{"compound": "KBS2O8", "space_group": "No. 1", "method": "r²SCAN", "E_hull (compound itself excluded from the hull) [meV atom⁻¹]": 50}
{"compound": "EuTaO4", "space_group": "I41/a", "method": "r²SCAN", "E_hull (compound itself excluded from the hull) [meV atom⁻¹]": 15}
{"compound": "Cr2V3Se6", "space_group": "No. 146", "method": "r²SCAN", "E_hull (compound itself excluded from the hull) [meV atom⁻¹]": 18}
{"compound": "Ag2CdSe2", "space_group": "No. 164", "method": "r²SCAN+rVV10", "E_hull (compound itself excluded from the hull) [meV atom⁻¹]": 58, "density of states at the Fermi level [per eV per atom]": 0.01}
{"compound": "K2W3Mo3Se6", "space_group": "No. 6", "method": "r²SCAN", "E_hull (compound itself excluded from the hull) [meV atom⁻¹]": -1, "density of states at the Fermi level [per eV per atom]": 0.00}
{"compound": "Cd13Sb10", "space_group": "No. 2", "method": "r²SCAN+rVV10", "E_hull (compound itself excluded from the hull) [meV atom⁻¹]": 11}
{"compound": "BiMoI4Br2", "space_group": "No. 5", "method": "r²SCAN+rVV10", "E_hull (compound itself excluded from the hull) [meV atom⁻¹]": 77}
{"compound": "Al2Ti2O7", "space_group": "Cm", "method": "r²SCAN", "E_hull (compound itself excluded from the hull) [meV atom⁻¹]": 49}
{"compound": "KAu2Zn3", "space_group": "No. 191", "method": "r²SCAN", "E_hull (compound itself excluded from the hull) [meV atom⁻¹]": 3, "density of states at the Fermi level [per eV per atom]": 0.23}
{"compound": "Rb4N5(N3)I2", "space_group": "Amm2", "method": "r²SCAN+rVV10", "E_hull (compound itself excluded from the hull) [meV atom⁻¹]": 81}
{"compound": "MnFeO3", "space_group": "No. 9", "method": "r²SCAN+U", "E_hull (compound itself excluded from the hull) [meV atom⁻¹]": 32}
{"compound": "MnTcI3Br3", "space_group": "P1", "method": "r²SCAN+U", "E_hull (compound itself excluded from the hull) [meV atom⁻¹]": 17}
{"compound": "MnCo4P", "space_group": "Cmcm", "method": "r²SCAN", "E_hull (compound itself excluded from the hull) [meV atom⁻¹]": 112, "density of states at the Fermi level [per eV per atom]": 0.58}
{"compound": "Cs4Cu2Cd5Se8", "space_group": "No. 23", "method": "r²SCAN+rVV10", "E_hull (compound itself excluded from the hull) [meV atom⁻¹]": 30}
{"compound": "BaCuO2", "space_group": "No. 63", "method": "r²SCAN+rVV10", "E_hull (compound itself excluded from the hull) [meV atom⁻¹]": 17}
{"compound": "P2Se2S", "space_group": "No. 36", "method": "vdW-DF3-opt2", "E_hull (compound itself excluded from the hull) [meV atom⁻¹]": 40}
{"compound": "FeScF6", "space_group": "No. 148", "method": "r²SCAN+U", "E_hull (compound itself excluded from the hull) [meV atom⁻¹]": 8}
{"compound": "RbCa(OH)3", "space_group": "No. 1", "method": "r²SCAN+rVV10", "E_hull (compound itself excluded from the hull) [meV atom⁻¹]": 27}
{"compound": "Rb2LiIrF6", "space_group": "No. 225", "method": "r²SCAN", "E_hull (compound itself excluded from the hull) [meV atom⁻¹]": 8}
{"compound": "FeOsCl8", "space_group": "No. 3", "method": "r²SCAN+U+rVV10", "E_hull (compound itself excluded from the hull) [meV atom⁻¹]": 28}
{"compound": "TlNO3", "space_group": "No. 144", "method": "r²SCAN", "E_hull (compound itself excluded from the hull) [meV atom⁻¹]": -78}
{"compound": "Rh2TeBr5", "space_group": "No. 2", "method": "r²SCAN+D4", "E_hull (compound itself excluded from the hull) [meV atom⁻¹]": 7}
{"compound": "Mg4Ag7Ga5", "space_group": "No. 215", "method": "PBE", "E_hull (compound itself excluded from the hull) [meV atom⁻¹]": 30}
{"compound": "LiCoO2", "space_group": "Pna21", "method": "r²SCAN+U", "E_hull (compound itself excluded from the hull) [meV atom⁻¹]": 152}